1. atomic I adsorbed on Al-terminated θ-CuAl2(001) precovered with 8.2 Cl per nm², surface cell area 1.46 nm²: rev-vdW-DF2 (remark: the surface itself rearranges; the layer rearranges into a higher form than its reference, and a lower one may exist) nearest surface Al distance from adsorbate I 2.58 Å
2. Al(CH3CH(CH2)CH3)3I/γ-TiAl(110) (Al-terminated): rev-vdW-DF2 nearest surface Al distance from adsorbate I 2.76 Å, longest Al-C bond length in the adsorbate 2.04 Å, longest C-C bond length in the adsorbate 1.54 Å, Al-I bond length of the adsorbed species 2.86 Å
3. Al(CH3)3I adsorbed on Al-terminated Al3Ti(110): rev-vdW-DF2 nearest surface Al distance from adsorbate I 2.74 Å, longest Al-C bond length in the adsorbate 2.04 Å, Al-I bond length of the adsorbed species 2.87 Å
4. I2 adsorbate on Al3Ta(110), Al-terminated: rev-vdW-DF2 (remark: some starts fell apart, so it may be short-lived) nearest surface Al distance from adsorbate I 2.77 Å, I–I bond distance in the adsorbate 3.05 Å